Al(hfac)Cl adsorbed on Al/Cu-terminated θ-CuAl2(101), hfac: hexafluoroacetylacetonate / r2SCAN+rVV10//rev-vdW-DF2 (remark: the same calculation in rev-vdW-DF2 missed its lab check) / formation energy referenced to solid Al and gaseous HCl, H2O, CH4, HF and H2: 5.62 eV
SiH3SiH2SiH2 on the Co/Si-terminated (100) surface of CoSi at an initial PF3 coverage of 4.3 nm⁻², surface cell area 1.17 nm² / RPBE//rev-vdW-DF2 (remark: the same calculation in rev-vdW-DF2 missed its lab check on clean surfaces; an adsorbed state may be short-lived) / formation energy relative to SiH4(g) and H2(g): 0.49 eV
interstitial O near the interface of SiO2 on Si(111), 9.0 Å into the Si from interface 2, bonded to 2 Si at charge 0, Fermi level at the VBM of Si, against O2 molecules / HISS (remark: one site in one model; not checked against measurements) / defect formation energy in charge state 0: -2.83 eV
near-interfacial O_i defect in the a-HfO2/single-layer MoS2 heterostructure, 0.2 Å into the monolayer MoS2 from interface 2, bonded to 1 Hf + 1 S at charge 0, bonded to 1 H + 2 Hf at charge -2, Fermi level at the VBM of monolayer MoS2, against O2 molecules / r2SCAN+rVV10 (remark: one site in one model; the defect moves or rebonds away from this site; its depth differs with its charge; not checked against measurements) / defect formation energy in charge state -2: 2.07 eV
substitutional Zn on an Hf site near the amorphous HfO2/amorphous InGaZnO4 interface, interface 2, 2.6 Å into amorphous HfO2, O coordination 6, Fermi energy at the top of the a-InGaZnO4 valence band, referenced to hcp Zn and hcp Hf / HISS (remark: one site in one model; includes a wider rearrangement of the stack; not converged with the cell's size; a hybrid's energy for a metal is a doubtful reference; not checked against measurements) / defect formation energy in charge state +2: 6.11 eV / defect formation energy in charge state +1: 7.03 eV
CHNH2 adsorbed on Al/Cu-terminated η2-CuAl(001) (axes b < c < a) / r2SCAN+rVV10//rev-vdW-DF2 (remark: the same calculation in rev-vdW-DF2 missed its lab check) / formation energy w.r.t. CH4(g) + NH3(g) + H2(g): 1.12 eV
Hf(CH3O) adsorbed on the Si-terminated HfSi(210) surface (b < c < a) / optB88-vdW//rev-vdW-DF2 (remark: the same calculation in rev-vdW-DF2 missed its lab check) / formation energy taking Hf(s), CH4(g), H2O(g) and H2(g) as the reference states: 0.02 eV
Rh(CH2CHCHCH2)Cp adsorbed on Rh(111) precovered with 10.2 O per nm², surface cell area 1.57 nm² / RPBE//rev-vdW-DF2 (remark: the same calculation in rev-vdW-DF2 missed its lab check on clean surfaces) / formation energy (against Rh(CH2CHCHCH2)Cp(g)): 1.36 eV / adsorption energy relative to that on the clean surface (positive = destabilized): 1.94 eV
Co(CO)2 on the Al/Co-terminated (110) surface of CoAl at an initial CO coverage of 6.6 nm⁻², surface cell area 0.91 nm² / RPBE//rev-vdW-DF2 (remark: the same calculation in rev-vdW-DF2 missed its lab check on clean surfaces; the program warned about an electronic state; the layer rearranges into a higher form than its reference, and a lower one may exist) / formation energy taking Co(s), CH4(g), H2O(g) and H2(g) as the reference states: 4.48 eV
adsorbed HCOO on Ru(0001) with preadsorbed O at 9.8 atoms/nm², surface cell area 1.02 nm² / optB88-vdW//rev-vdW-DF2 (remark: the same calculation in rev-vdW-DF2 missed its lab check on clean surfaces) / formation energy w.r.t. H2O(g) + CH4(g) + H2(g): 0.76 eV / adsorption energy relative to that on the clean surface (positive = destabilized): 0.22 eV
an Al vacancy near the interface of Al2O3 on Al0.25Ga0.75N(0001), 0.8 Å into the Al0.25Ga0.75N from interface 1, the Ga face, (0001), of Al0.25Ga0.75N against Al2O3, at a site bonded to 3 N + 1 O, Fermi level at the VBM of Al0.25Ga0.75N, against fcc Al / DFT-HSE06 (remark: one site in one model; includes a wider rearrangement of the stack; not converged with the cell's size; a hybrid's energy for a metal is a doubtful reference; not checked against measurements) / defect formation energy in charge state +2: 5.27 eV / defect formation energy in charge state +1: 6.98 eV
CH3CH(CH3)NCHCH adsorbed on the NiSi (010) facet terminated by nickel and silicon (b axis shortest, c axis longest) / RPBE//rev-vdW-DF2 (remark: the same calculation in rev-vdW-DF2 missed its lab check) / formation energy w.r.t. CH4(g) + NH3(g) + H2(g): 5.10 eV
F-for-O substitution in amorphous Ga-Zn oxide with 1 Ga to every 5 Zn, for EF at the conduction band minimum and ½F2 and ½O2 reservoirs, at the oxygen site formerly bound to gallium at 1.80 and 1.82 Å and zinc at 1.96 Å / DFT-HSE06 (remark: a learned potential made the glass; not checked against measurements; one site in one model; includes a lasting rearrangement of the glass) / formation energy in charge state +1: -0.84 eV
OH adsorbed on Si-terminated IrSi(011) (axes b < a < c) precovered with 5.1 OH per nm², surface cell area 1.57 nm² / r2SCAN+rVV10//rev-vdW-DF2 (remark: the same calculation in rev-vdW-DF2 missed its lab check on clean surfaces; the layer rearranges into a higher form than its reference, and a lower one may exist) / formation energy relative to H2O(g) and H2(g): -0.13 eV / adsorption energy relative to that on the clean surface (positive = destabilized): 1.30 eV
NH2NH on PF3-precovered Ir(111) (2.9 PF3/nm²), surface cell area 1.03 nm² / rev-vdW-DF2 (remark: this method missed its lab check on clean surfaces) / formation energy relative to NH3(g) and H2(g): 0.37 eV / adsorption energy relative to that on the clean surface (positive = destabilized): 0.02 eV
PH2 on the Al-terminated (10-11) surface of Ni2Al3 / r2SCAN+rVV10//rev-vdW-DF2 (remark: the same calculation in rev-vdW-DF2 missed its lab check) / formation energy relative to PH3(g) and H2(g): -1.56 eV
SiH3SiH2 adsorbed on a silicon-terminated NiSi2(111) slab precovered with 8.7 chlorine atoms per nm², surface cell area 1.15 nm² / optB88-vdW//rev-vdW-DF2 (remark: the same calculation in rev-vdW-DF2 missed its lab check on clean surfaces; the surface itself rearranges; the layer rearranges into a higher form than its reference, and a lower one may exist) / formation energy relative to SiH4(g) and H2(g): 0.58 eV / adsorption energy relative to that on the clean surface (positive = destabilized): 1.33 eV
near-interface V_Al, Si3N4 on the polar faces of Al0.25Ga0.75N, 5.8 Å into the Al0.25Ga0.75N from interface 1, the metal face, (0001), of Al0.25Ga0.75N against Si3N4, at a site bonded to 4 N, Fermi level at the VBM of Al0.25Ga0.75N, against fcc Al / DFT-r2SCAN (remark: one site in one model; the defect moves or rebonds away from this site; not checked against measurements) / defect formation energy in charge state +3: 8.68 eV / defect formation energy in charge state +2: 9.31 eV
substitutional N on an O site near the amorphous HfO2/amorphous SiO2 interface, 0.7 Å into the amorphous HfO2 from interface 1, at a site bonded to 1 Hf + 1 Si, Fermi level at the VBM of amorphous HfO2, against N2 molecules and O2 molecules / DFT-r2SCAN (remark: one site in one model; not checked against measurements) / defect formation energy in charge state +1: 4.67 eV / defect formation energy in charge state 0: 5.38 eV / defect formation energy in charge state -1: 6.22 eV
SiH2Cl adsorbed on Ru/Si-terminated CsCl-type RuSi(110) precovered with 6.2 CO per nm², surface cell area 0.97 nm² / optB88-vdW//rev-vdW-DF2 (remark: the same calculation in rev-vdW-DF2 missed its lab check on clean surfaces) / formation energy w.r.t. SiH4(g) + HCl(g) + H2(g): -1.84 eV / adsorption energy relative to that on the clean surface (positive = destabilized): 0.30 eV
interstitial hydrogen near the interface between GeO2 and Ge(110), 1.3 Å into the amorphous GeO2 from interface 2, bonded to 1 O at charge +1, bonded to 1 O at charge -1, Fermi level at the VBM of Ge, against H2 molecules / HISS (remark: one site in one model; the H stays a proton, with its electrons on the stack's own atoms; its depth differs with its charge; not checked against measurements) / defect formation energy in charge state -1: 1.68 eV
interstitial oxygen near the interface between amorphous HfO2 and the underlying amorphous InGaZn4O7, 0.3 Å into the amorphous HfO2 from interface 2, bonded to 1 O at charge +2, bonded to 1 Hf + 1 In + 1 Zn at charge -2, Fermi level at the VBM of amorphous InGaZn4O7, against O2 molecules / HISS (remark: one site in one model; the defect moves or rebonds away from this site; not converged with the cell's size; not checked against measurements) / defect formation energy in charge state 0: 0.82 eV
N on O's site near the interface of amorphous Al2O3 on amorphous InGaZnO4, 0.6 Å into the amorphous InGaZnO4 from interface 2, at a site bonded to 1 Al + 1 Ga + 1 In, Fermi level at the VBM of amorphous InGaZnO4, against N2 molecules and O2 molecules / DFT-r2SCAN (remark: one site in one model; not checked against measurements) / defect formation energy in charge state 0: 4.71 eV / defect formation energy in charge state -1: 6.23 eV
H interstitial near the a-Al2O3/β-Ga2O3(-201) interface, 5.0 Å into the β-Ga2O3 from interface 2, bonded to 1 O at charge +1, bonded to 2 Ga at charge -1, Fermi level at the VBM of β-Ga2O3, against H2 molecules / DFT-HSE06 (remark: one site in one model; not checked against measurements) / defect formation energy in charge state +1: -3.07 eV / defect formation energy in charge state -1: 5.46 eV
interstitial oxygen near the interface between amorphous HfO2 and the underlying amorphous Al2O3, site 3.1 Å deep on the a-HfO2 side of interface 1, coordination 2 Hf + 1 O for q = +2, 3 Hf for q = -2, EF at the a-HfO2 VBM, chemical potential from molecular O2 / DFT-HSE06 (remark: one site in one model; includes a wider rearrangement of the stack; not checked against measurements) / defect formation energy in charge state -2: 3.71 eV
an interstitial N2 molecule in amorphous In-Ga-Zn oxide (In:Ga:Zn = 2:1:1), at a site beside a void where it rests at charge 0 as an N2 molecule, with N bonded to In at 2.51 Å, and N bonded to Zn at 2.38 Å, In at 2.62 Å, Fermi level at the conduction band minimum, against N2 gas / DD-PBE0 (remark: a learned potential made the glass; not checked against measurements; without dispersion; one site in one model) / formation energy in charge state 0: 1.60 eV
Si-site C near the boundary between SiO2 and polar-face 4H-SiC, 1.3 Å into the amorphous SiO2 from interface 1, the Si face, (0001), of 4H-SiC against SiO2, at a site bonded to 4 O, Fermi level at the VBM of 4H-SiC, against graphite and Si / DFT-r2SCAN (remark: one site in one model; not checked against measurements) / defect formation energy in charge state 0: 6.37 eV
SiH3 adsorbed on Mo(321) precovered with 1.8 acac per nm², 1.67 nm² cell, acac: acetylacetonate / rev-vdW-DF2 (remark: this method missed its lab check on clean surfaces; the layer has a lower arrangement that the search missed) / formation energy relative to SiH4(g) and H2(g): -2.59 eV
Al(CH3)3F(ads) on Pt(111) / rev-vdW-DF2 (remark: this method missed its lab check; a bond is so stretched that an adsorbate may be little more than its pieces) / formation energy taking Al(s), CH4(g), HF(g) and H2(g) as the reference states: -1.63 eV
an As vacancy near the interface of Al2O3 on In-terminated InAs(001), 2.0 Å into the InAs from interface 1, the upper cation-terminated (001) face of InAs against Al2O3, at a site bonded to 4 In, Fermi level at the VBM of InAs, against grey As / DFT-r2SCAN (remark: one site in one model; a nearby site is lower; a lower state of another sort isn't counted; includes a wider rearrangement of the stack; the defect moves or rebonds away from this site; not converged with the cell's size; not checked against measurements) / defect formation energy in charge state +1: 1.00 eV
interstitial O in non-crystalline Ga2O3, where, in charge state 0, a peroxide bond joins an O with 1.97 and 1.98 Å bonds to Ga and an O with 1.94 and 1.95 Å bonds to Ga, EF at the conduction band bottom, referenced to half the energy of O2 / DFT-HSE06 (remark: a learned potential made the glass; not checked against measurements, and a related check on crystals missed; one site in one model; includes a lasting rearrangement of the glass) / formation energy in charge state -2: -2.35 eV
interstitial Zn near the interface in model 2 of a-SiO2 on a-InGaZnO4, 0.7 Å into the amorphous SiO2 from interface 1, bonded to 4 O at charge +2, bonded to 4 O at charge 0, Fermi level at the VBM of amorphous InGaZnO4, against hcp Zn / DFT-HSE06 (remark: one site in one model; not converged with the cell's size; a hybrid's energy for a metal is a doubtful reference; not checked against measurements) / defect formation energy in charge state +1: -2.11 eV